When LaPtCu (Pnma) is calculated with r2SCAN meta-GGA, the E_f is -0.80 eV atom⁻¹.
When AcCs3I6 (#148) is calculated with GGA-PBE, the E_f is -1.60 eV atom⁻¹.
When Cu4CaGe2 (#140) is calculated with r2SCAN meta-GGA, the E_f is -0.23 eV atom⁻¹.
When CoO2H (#58) is calculated with GGA-PBEsol, the E_f is -1.14 eV atom⁻¹.
When AlCrTiC (#187) is calculated with r2SCAN meta-GGA, the E_f is -0.45 eV atom⁻¹.
We ran r2SCAN meta-GGA on Tc2CoO8 (#15) and found that its E_f is -1.45 eV atom⁻¹.
We ran r2SCAN meta-GGA on CrCuCl4 (#1) and found that its E_f is -1.03 eV atom⁻¹.
We ran r2SCAN meta-GGA on YNi12 (I4/mmm) and found that its E_f is -0.09 eV atom⁻¹.
We ran r2SCAN meta-GGA on Pa2O5 (#166) and found that its E_f is -3.85 eV atom⁻¹.
We ran r2SCAN+rVV10 on Hg2SiTe4 (#82) and found that its E_f is -0.15 eV atom⁻¹.
We ran GGA-PBE on BaMnNiAs2 (P4/nmm) and found that its E_f is -0.66 eV atom⁻¹.
When Ru8B7P (#25) is calculated with r2SCAN meta-GGA, the E_f is -0.35 eV atom⁻¹.
When PbLiF3 (#161) is calculated with r2SCAN+rVV10, the E_f is -2.83 eV atom⁻¹.
We ran GGA-PBE on Os3LuB2 (#191) and found that its E_f is -0.31 eV atom⁻¹.
We ran r2SCAN+rVV10 on CuTeSBr (#14) and found that its E_f is -0.26 eV atom⁻¹.
When NiMgGe (#74) is calculated with r2SCAN meta-GGA, the E_f is -0.26 eV atom⁻¹.
We ran r2SCAN meta-GGA on Li2NiTiO4 (Imma) and found that its E_f is -2.40 eV atom⁻¹.
When AgCsSe (#62) is calculated with r2SCAN+rVV10, the E_f is -0.77 eV atom⁻¹.
When Al2BaSi4 (#139) is calculated with r2SCAN meta-GGA, the E_f is -0.18 eV atom⁻¹.
We ran r2SCAN meta-GGA on Au2Ni3Hf (#160) and found that its E_f is -0.33 eV atom⁻¹.
We ran r2SCAN+D4 on SbAsTe (#7) and found that its E_f is 0.04 eV atom⁻¹.
When Bi3Na7O10 (#5) is calculated with r2SCAN meta-GGA, the E_f is -1.50 eV atom⁻¹.
We ran r2SCAN meta-GGA on scheelite-type ReCsO4 and found that its E_f is -2.05 eV atom⁻¹. As measured, ReCsO4 (Pnma) has a formation enthalpy of -1076 kJ/mol (298 K).
We ran r2SCAN+rVV10 on TaRb2Br6 (#139) and found that its E_f is -1.51 eV atom⁻¹.
When CsGaS2-mC16 (C2/c) is calculated with r2SCAN+rVV10, the E_f is -1.26 eV atom⁻¹.
When FeTl2Se2 (#12) is calculated with r2SCAN+rVV10, the E_f is -0.39 eV atom⁻¹.
We ran r2SCAN+rVV10 on In2Ra3O5Cl2 (#139) and found that its E_f is -2.52 eV atom⁻¹.
When Ni2TaGa (I4/mmm) (no spin) is calculated with r2SCAN meta-GGA, the E_f is -0.28 eV atom⁻¹.
We ran r2SCAN+D4 on P2BrCl7 (P21) and found that its E_f is -0.73 eV atom⁻¹.
We ran r2SCAN meta-GGA on PtK2I6 (#128) and found that its E_f is -0.89 eV atom⁻¹.
We ran GGA-PBE on CrLa2O6 (#15) and found that its E_f is -2.83 eV atom⁻¹.
We ran GGA-PBE on V3HC2O2 (#164) and found that its E_f is -1.08 eV atom⁻¹.